{"formula": "germanium dangling bond back-bonded to three germanium atoms near the interface of GeO2 with Ge(001)", "case": "1.5 Å into the Ge from interface 2, total charge 0, reaction: Ge-H + HF → Ge-F + H2", "xc": "r2SCAN", "remark": "one path at one site in one model; not checked against measurements", "energy of the transition state relative to the neutral passivated site alone and HF in the gas [eV]": 1.56, "energy of the final state relative to the neutral passivated site alone and HF in the gas [eV]": -0.07, "reaction energy from separated reactants to separated products [eV]": -0.28}